We ran r²SCAN on tetragonal Mg2CdZnSe4 (P-4m2, #115) (remark: without LO-TO splitting) and found that its maximum zone-center phonon frequency (no LO-TO splitting) is 333 1/cm.
We ran GGA-PBEsol on orthorhombic AuInSSe (I212121, #24) (remark: without LO-TO splitting) and found that its maximum zone-center phonon frequency (no LO-TO splitting) is 297 1/cm.